First-principles data

r²SCAN+U gives monoclinic FeScTaO5 (#14) a V/N of 12.9 Å3/atom.
r²SCAN+rVV10 predicts that monoclinic CuHgPCl (#12) has a crystallographic density D_x of 6.20 g/cm3, a decomposition energy (negative if stable) of 131 meV/atom, a crystal binding energy relative to isolated atoms of 2.74 eV/atom and a DOS(E_F) of 0.15 per eV per atom.